Simulation summary

Formula, Symmetry, Case, Functional, Remark, Work function [eV]
MoZrSi(001) surface, Pnma, slab thickness = 16.3 Å, MS-B86bl, -, 3.92
WSSe, -, "Sb incorporated on the W sublattice (next to 4 S and 2 Se) in a sheet, with 25% antimony", r²SCAN, doubtful, 5.31